Calculated properties

HSE run on MoSiN3H [R3m] finished: calculated band gap Eg = 2.5 eV